First-principles data

Ba<sub>3</sub>SSe<sub>2</sub> (Immm) by PBEsol → formation energy per atom -2.08 eV per atom
MgV<sub>5</sub>O<sub>12</sub> (C2), -1% uniaxial strain along [100] by HSE06 → longest Mg–neighbour distance in the first coordination sphere 2.169 Å, strain averaged over the two transverse directions 0.320 %
Cu4NiSi2S7 (C2), at 6 GPa by r2SCAN → longest Ni–neighbour distance in the first coordination sphere 2.234 Å, change in cell volume -5.885 %
half-Heusler HfIrSb (F-43m) by HSE06 → theoretical electronic band gap 1.69 eV
C<sub>4</sub>H<sub>4</sub>O<sub>2</sub> (P-1), at 1 GPa by r²SCAN+D3(BJ) (remark: doubtful) → electron effective mass m* 2.92 mₑ
AlGaN<sub>2</sub> (P-3m1) by LDA → electron effective mass m* 0.34 mₑ
Zr<sub>4</sub>S<sub>5</sub>Se<sub>2</sub>Te (P3m1), at 8 GPa by rVV10 (remark: doubtful: the average over energy may be far from the value at the Fermi level itself, and can even change the other way) → near-Fermi-level density of states (DOS, window half-width ≈ 0.4 eV) 0.439 states/eV per atom
BiSF (P3m1) by rev-vdW-DF2 → electron effective mass m* 0.43 mₑ
Cu<sub>2</sub>ZrTe<sub>3</sub> (P2<sub>1</sub>/m) by LDA → near-Fermi-level density of states (DOS, window half-width ≈ 0.4 eV) 0.174 states/eV per atom
Cr<sub>2</sub>TaZrC<sub>4</sub> (P2/m), on the lattice of Cr2TaNbC4 by PBEsol → aggregate compressional wave velocity V<sub>P</sub> 7.597 km/s, transverse elastic wave velocity in the polycrystal 4.312 km/s, elastic Debye temperature θ<sub>D</sub> 668.4 K
Cd<sub>3</sub>Zn<sub>2</sub>STe<sub>4</sub> (Cm), at 3 GPa by LDA → hole eff. mass (directional harmonic avg.) 0.163 mₑ
PtNO2F6 (Cmmm), at 6 GPa by LDA → near-Fermi-level density of states (DOS, window half-width ≈ 0.2 eV) 0.787 states/eV per atom, highest spin moment of any atom 0.000 Bohr magnetons